First-principles data

[r2SCAN meta-GGA] a-InGaZnO₄ at a low density of 5.53 g/cm³, 12 non-hydroxyl O atoms (those within 4 Å of the defect) at interstitial H (charge +1; as a hydroxyl; nearest metals Ga at 2.3 Å, Ga at 2.3 Å, Zn at 2.5 Å, In at 2.9 Å and In at 3.0 Å) (remark: not checked against measurements; a learned potential made the glass; includes a lasting rearrangement of the glass; without the cell's charged background, about 0.2 eV higher per unit of positive charge): average initial-state O 1s core-level binding energy shift relative to the same atoms in the defect-free structure = 0.06 eV